Computed values

Compound & Symmetry & Case & Theory & Remark & Result \\
\hline
N-doped 2H-MoS₂ (P63/mmc) with 1.56% of S sites substituted (5.8×10²⁰ cm⁻³) & - & bulk layered crystal, periodic array of neutral dopants, at the undoped r2SCAN+rVV10 lattice, no spin-orbit coupling & LAK on r2SCAN+rVV10 geometries & the same calculation in HSE06 missed its lab check & calculated ΔEg (undoped host, same hole density, jellium background) 0.003 eV; conductivity effective mass of the undoped host with an equal hole concentration in jellium 0.838 m0; ħω_p (unscreened, undoped host with jellium background, equal hole density) 0.974 eV \\
gaseous SbOBr2 & - & name: dibromooxoantimony & G0W0@ωB97X-D3(BJ)//ωB97X-D3(BJ) & not checked against measurements & binding energy of the occupied level numbered 19 from the HOMO, degenerate sets counted once 28.5 eV; binding energy of the occupied level numbered 20 from the HOMO, degenerate sets counted once 30.5 eV \\
reaction Co(CO)₃(NO)* → Co(CO)₂(NO)* + CO* on the Al/Co termination of CoAl(110) precovered by CH₃CH(CH₂)CH₃ at 2.2 per nm² & - & 0.91 nm² cell & rev-vdW-DF2 & this method missed its lab check on clean surfaces' barriers; an adsorbed state may be short-lived; it may split as it lands; the saddle is mainly another motion than the bond's breaking & activation energy (Ea) relative to the adsorbed reactant state 0.01 eV \\
•As≡Ga3 center near the interface of HfO₂ on GaAs(110) & - & 1.3 Å into the GaAs from interface 1, the upper (110) face of GaAs against HfO2, total charge +1, reaction: As-H + H on an anion → bare As + H2 & HSE06 & one path at one site in one model; an end point may not be fully relaxed; more than one step, with one saddle converged; HSE06 and r2SCAN have different tops; not checked against measurements & Ea,fwd 1.82 eV \\
monoclinic HfO₂ & - & Lu atom occupying a Hf lattice site next to a Ta atom occupying a Hf lattice site, charge -1, spin 1/2, about C1 symmetry, nucleus: Hf with 7 O at 2.01 to 2.27 Å, 3.39 Å from the atom with the most spin & HSE06 & hardly checked against measurements for such a metal; the isotropic part lacks core polarization & ¹⁷⁷Hf principal hyperfine coupling constant (smallest in magnitude) 3.74 MHz; ¹⁷⁷Hf A-tensor eigenvalue of intermediate magnitude 4.63 MHz; largest-magnitude principal value of the ¹⁷⁷Hf hyperfine tensor 5.95 MHz \\
MgZn7Se8 & F-43m & interstitial K, an ordered alloy & DD-RSH-CAM & a lower state may be missing; this method missed its lab check & highest thermodynamically stable charge state 1 e; minimum stable charge state 0.00 e \\
HfZrO₄ & Pc, no. 7 & Y atom occupying a Hf lattice site next to an interstitial H atom, polar orthorhombic phase, Hf and Zr in alternate (001) planes, charge +1, spin 1/2, about C1 symmetry, nucleus: Zr with 7 O at 2.06 to 2.24 Å, 2.16 Å from the atom with the most spin & HSE06 & - & ⁹¹Zr nuclear quadrupole coupling constant (NQCC) 29.9 MHz; quadrupole asymmetry parameter 0.21; atomic spin population (Voronoi partitioning) -0.022 electrons; integrated s spin density inside the atomic PAW sphere -0.003 electrons; p-orbital spin population in the atom's PAW sphere -0.001 electrons; d-projected spin magnetization within the atom's PAW sphere -0.016 electrons \\
gaseous Co(CO)2(NO)(NCMe) & - & name: (acetonitrile)dicarbonyl(nitrosyl)cobalt & r2SCAN-D4//ωB97X-D3(BJ) & not checked against measurements; an electronic state is unsure & vertical detachment energy (VDE) of the anion as a loosely bound fragment complex 2.69 eV \\
H_O centre in a-In₂O₃ computed in 150-atom cells & - & mean over sites & HSE06 & a learned potential made the glass; not checked against measurements; the RPA puts such levels lower in energy; leaves out sites that trap nothing, so probably too deep for the whole film; some of its traps are shallow in r2SCAN, and may ionise in a larger cell & (−1/+1) transition level below the conduction band -1.36 eV; Ec − E(+1/-1), both charge states taken after any downhill hop -1.50 eV \\
NiSi & Pnma, no. 62 & Pt-N complex (substitutional Pt and off-center substitutional N on two Ni sites), MnP type structure, 96-site supercell, 3.27 Å apart, on lattice sites 2.69 Å apart, sharing 1 host neighbour, N beside 3 Si and 1 Ni & r2SCAN & - & relaxation volume difference ΔΩ_rel (pair minus sum of isolated defects) 0.3 Å^3; maximum displacement d_max of the host atoms 0.39 Å; partial charge on platinum from Bader analysis -1.75 e; minimum Pt-Si distance 2.38 Å; offset Δr(Pt) from the lattice site 0.12 Å; partial charge on nitrogen from Bader analysis -2.19 e \\
4H-SiC & P63mc & Ge on C's site, 4H polytype, hexagonal (h) C site, neutral & HSE06 (partly with r2SCAN force constants) + T-matrix & not checked against measurements & lowest-lying phonon scattering resonance frequency, phase-shift derived, sharp or broad 5.3 THz \\
diamond cubic Si & Fd-3m & O on Si's site, neutral, O relaxed off the site, like an interstitial beside a vacancy & HSE06 (partly with r2SCAN force constants) + T-matrix & not checked against measurements; from a small supercell, whose images affect the defect strongly & lowest-lying phonon scattering resonance frequency, phase-shift derived, sharp or broad 2.1 THz \\
diamond (C) & - & substitutional S next to an interstitial H atom, charge 0, spin 1/2, about Cs symmetry, nucleus: C with 3 C at 1.47 to 1.55 Å and 1 S at 1.71 Å, 1.71 Å from the atom with the most spin, mean of 2 alike & r2SCAN on HSE06 geometries & - & atomic spin population (Voronoi partitioning) 0.073 electrons \\
amorphous In-Ga-Zn-O (In:Ga:Zn = 2:3:1) & - & Ga atom (bonded to 4 O; 3.50 Å from the defect) at an O vacancy holding one H (charge +1; as H on metal; the missing O was bonded to 1 In and 2 Ga; nearest metals Ga at 1.6 Å, In at 2.5 Å, Ga at 2.8 Å, Ga at 2.8 Å and In at 3.2 Å) & r2SCAN & not checked against measurements; a learned potential made the glass; includes a lasting rearrangement of the glass; without the cell's charged background, about 0.2 eV higher per unit of positive charge; with the core hole its sign may differ & ΔEB(Ga 1s, initial state) with respect to the pristine-film Ga average 0.21 eV; Ga 1s binding energy shift in the initial-state approximation, relative to the same atom without the defect 0.18 eV \\
*Co(CO)₃(NO) decomposition to *Co(CO)₂(NO) + *CO over the Si-terminated (111) facet of CoSi₂ already covered by 5.4 Co adatoms per nm² & - & 1.12 nm² cell & harmonic transition-state theory on optB88-vdW//rev-vdW-DF2 & the same calculation in rev-vdW-DF2 missed its lab check on clean surfaces' barriers; an adsorbed state may be short-lived; it may split as it lands; no saddle was found on the path; may be too fast, as any rise to the separated fragments isn't counted & log10 of the forward rate coefficient in s⁻¹ at 200 °C 12.8; log10 of the forward rate coefficient in s⁻¹ at 300 °C 12.9; log10 of the forward rate coefficient in s⁻¹ at 400 °C 13.0 \\
pristine Ir(111) & - & band of the C-H stretch of CH3 bonded to N (mixed with the antisymmetric C-H stretch of CH3 bonded to N; the higher in wavenumber of 2 such; 3 modes per cell) at the reacting site after the step Ti(NMe2)4 → Ti(NMe2)3* + NMe2*, 1.0 nm² cell & rev-vdW-DF2 & the product may have lower forms & mean bond distance of the stretching bonds 1.108 Å \\
gaseous SbCl3(thf) & - & name: trichloro(tetrahydrofuran)antimony & r2SCAN-D4//ωB97X-D3(BJ) & not checked against measurements & IP_vert 9.29 eV; first adiabatic ionization energy 8.87 eV; E(neutral) − E(anion) with both at the neutral equilibrium geometry 0.23 eV; adiabatic electron affinity (AEA) with the anion as a loose complex of fragments 1.77 eV; vertical detachment energy (VDE) of the anion as a loosely bound fragment complex 3.56 eV \\
reaction Ru(acac)2(CO)2* → Ru(acac)2(CO)* + CO* on Ru(10-15) precovered with 4.1 CH3 per nm² & - & 1.69 nm² cell, acac: acetylacetonate & r2SCAN+rVV10//rev-vdW-DF2 & the same calculation in rev-vdW-DF2 missed its lab check on clean surfaces' barriers & activation energy (Ea) relative to the adsorbed reactant state 0.24 eV \\
amorphous Si3N4 with 4.3 NH2 and 4.3 NH per nm² & - & band of the antisymmetric N-H stretch of NH2 bonded to Si (the lower in wavenumber of 2 such; one mode per cell) at the reacting site after the step N-H* + SiMe3(NMe2) → N-SiMe3* + HNMe2, 1.2 nm² cell & PBEsol & not checked against measurements; one small patch, and a learned potential made the glass; the product may have lower forms; rough, from few k-points & per-cell infrared absorption intensity summed over x and y in the surface plane 35 km/mol \\
Pd₂Si & P6̄2m, no. 189 & Sn hopping between interstitial positions & RPBE on r2SCAN geometries & not checked against measurements; a lower, disordered structure isn't counted & diffusion barrier along [001] 2.60 eV; migration energy for three-dimensional diffusion 2.70 eV; formation energy of the highest transition state for Sn migration, referenced to bulk Sn 3.11 eV \\
germanium (space group Fd-3m) substitutionally doped with zinc to 6.8×10²⁰ atoms/cm³ (1.56 atomic percent) & - & periodic array of neutral dopants, at the undoped r2SCAN lattice, no spin-orbit coupling, conduction band edge taken at L & TASK on r2SCAN geometries & not checked against measurements; the band edge that is followed isn't the host's outermost in this method & calculated undoped host band gap 0.786 eV \\
wurtzite AlN co-doped with Ga (16.7% of cation sites) and Lu (16.7% of cation sites) & - & stress-free, one quasi-random Al32Ga8Lu8N48 cell, uniform polarization reversal through the layered hexagonal structure & LDA & the same calculation in r2SCAN+rVV10 missed its lab check; real films switch at far lower fields & ideal coercive field from the steepest point of the switching energy profile, forward 24.1 MV/cm; intrinsic coercive field for backward switching, from the steepest slope of the energy path 24.4 MV/cm \\
the gas-phase protolysis Rh(CH2CHCH2)(CO)2 + PH3 → Rh(PH2)(CO)2 + CH3CHCH2 & - & - & ωB97M-V//ωB97X-D3(BJ) & this method missed its lab check on activation energies & singlet TS enthalpy at 298 K with respect to the isolated reactants (step 2 of 2) 82.7 kJ mol⁻¹ \\
α-quartz SiO₂(0001) with a geminal silanol density of 9.7 nm⁻² & - & O atom (in a molecule with no bond to the surface; bonded to C; accepting 2 H bonds from O) of intact adsorbed acetic acid, coverage 0.70 per nm² & r2SCAN on r2SCAN+rVV10 geometries & - & ground-state QTAIM charge of O -1.24 e; Bader charge of O with the core hole (hole charge included) -0.71 e; adsorbate Bader electron gain in the core-hole state (overstates charge transfer) 0.11 \\
gas-phase silylation Ni(tmeda)Cl2 + SiH4 → Ni(tmeda)(SiH3)Cl + HCl & - & tmeda: tetramethylethylenediamine & PW6B95-D3(BJ)//ωB97X-D3(BJ) & not checked against measurements & ΔH‡(298 K) relative to separated reactants on the singlet surface 138.8 kJ mol⁻¹ \\
ZnSe & F4̄3m, no. 216 & Fe replacing Zn at a full screw dislocation, Burgers vector 1/2⟨110⟩, line along ⟨110⟩, lowest core structure found, one defect per 16.0 Å of line & r2SCAN & this method missed its lab check in Si & defect–dislocation binding energy for q = 0, positive for attraction 0.18 eV; defect–dislocation binding energy for q = +1, positive for attraction 0.30 eV \\
bare Au(111) & - & ordered monolayer of the carboxylic acid C7H5F9O2 (R-COOH → RCOO* + ½ H2, R = 1H,1H,2H,2H-perfluorohexyl), 2.29 molecules per nm², 1 per cell & rev-vdW-DF2 & without the herringbone reconstruction & no. of gauche bonds in tails 0 per cell; average number of bonds to the surface 2 per molecule; mean bonding distance between oxygen in the molecule and gold in the surface 2.25 Å \\
alpha-GaN & - & Cd atom occupying a Ga lattice site next to a Mn atom occupying a Ga lattice site, in its lowest form at each charge & r2SCAN & not checked against measurements & Ω_rel for q = +1 with EF at the valence-band maximum 7.0 Å^3; relaxation volume of the defect with charge +1, electron chemical potential at the CBM 12.7 Å^3; gradient of formation energy against tensile biaxial strain, (001) plane, charge +1, p-type limit (EF at VBM) -156 meV/%; dE^f/dε under [100] uniaxial tension, charge state +1, EF = EV -53 meV/% \\
InGaZnO₄ & P2/m, no. 10 & W atom occupying a Ga lattice site, Ga and Zn ordered in rows, charge +2, spin 1/2, about Cs symmetry, nucleus: In with 6 O at 2.12 to 2.29 Å, 3.69 Å from the atom with the most spin, mean of 2 alike & PBEsol on HSE06 geometries & sensitive to the k-mesh; the sign means little, as η is near 1 & indium-115 quadrupole coupling constant eQV_zz/h 165 MHz \\
amorphous In-Ga-O with In:Ga = 1:2 & - & O atom (bonded to 2 In and 1 Ga; 2.36 Å from the defect) at an O vacancy with one H 2.7 Å away (charge -1; as H on metal; the missing O was bonded to 1 In and 2 Ga; the metals nearest to the vacant site are Ga at 0.8 Å, In at 2.3 Å, Ga at 2.8 Å, Ga at 3.2 Å and Ga at 3.5 Å) & r2SCAN & not checked against measurements; a learned potential made the glass; metals trap two of the electrons, and in HSE06 such forms are almost never as stable as charge +1; without the cell's charged background, about 0.2 eV higher per unit of positive charge; with the core hole its sign may differ & ΔEB(O 1s, initial state) with respect to the pristine-film O average -0.58 eV; O 1s binding energy shift in the initial-state approximation, relative to the same atom without the defect -0.27 eV \\
bare NiAl(110) surface & - & ordered monolayer of the phosphonic acid C6H7O3P (R-PO(OH)2 → RPO3H* + ½ H2, R = phenyl), 3.46 molecules per nm², 2 per cell & rev-vdW-DF2 & this kind of calculation missed its lab check & monolayer height, measured from the uncoated surface's highest atom to the molecules' highest atom with H omitted 6.7 Å \\
interstitial O in a Ti₃AlC(001)/m-HfO₂(001)/Ti₃AlC(001) stack & - & 4.7 Å from the electrode's outer plane at interface 1, in the monoclinic HfO2, 7.5×10¹³ per cm² & HSE06 & one site in one model; the defect moves or rebonds away from this site; includes a wider rearrangement of the stack; run without spin; only one void was searched; not checked against measurements & E_f at the electrode's EF (O₂ molecule reference) -5.44 eV \\